When hexagonal Na3As (10-11) grown on cubic RbI (100) is calculated with r2SCAN+rVV10 with HSE06 band edges, the valence offset (film less substrate) is 3.02 eV and the conduction offset (film less substrate) is -0.869 eV. When Td-WTe2 (001) grown on cubic CdSe (110) is calculated with r2SCAN+rVV10, the shortest distance across is 3.62 Å and the interface dipole is -0.205 eV. When cubic BeS (110) grown on rhombohedral Al2O3 (0001), fit 3 is calculated with r2SCAN+rVV10, the work of separation is 0.729 J/m², the shortest distance across is 1.58 Å and the interface dipole is 1.45 eV. We ran r2SCAN+rVV10 with HSE06 band edges on a hexagonal Re (10-10) contact to orthorhombic GdAlO3 (110) (remark: this method failed a lab check: a barrier's change between two metals on one substrate; 4f levels left out) and found that its electron barrier is 2.95 eV and its hole barrier is 3.88 eV.